Q: What does PET-OMat-S (machine-learned potential) give for NpAsS (P4/nmm) (+1% biaxial strain in the (001) plane)?
A: The volume is 20.5 Å³/atom.